Calculated properties

Co2Ni2BeSi3 [Pn-3m] was studied in r2SCAN, where its formation energy equals -0.4 eV/atom.

A neutral O vacancy in AgOsO3 [F-43m] was studied in r2SCAN, where its change of the net moment by a vacancy equals 0.02 μB.

LiBa2InTe3 [Cmce] was studied in r2SCAN, where its formation energy equals -1.4 eV/atom.

RaHfTe3 [Pnma] was studied in r²SCAN+rVV10, where its density equals 7.55 g/cm³, its energy above competing phases equals -7 meV/atom and its cohesive energy equals 4.56 eV/atom.

Within r²SCAN+rVV10, AsS3 [I213] is found to have a bulk modulus of 18 GPa.

Within PBE0, MnSc14HfO24 [P-1] is found to have a volume of 12 Å³/atom.

Within DD-RSH-CAM, as a correction to r²SCAN, a RbScO2(0001) slab [P63/mmc] is found to have an ionisation energy by DD-RSH-CAM of 2.54 eV and an electron affinity by DD-RSH-CAM of -4.08 eV.

Within HSE06, as a correction to r²SCAN+rVV10, a Cd4BeS5(132) slab [I-4] is found to have an ionisation energy by HSE06 at the most stable face of 6.75 eV and an electron affinity by HSE06 of 4.11 eV.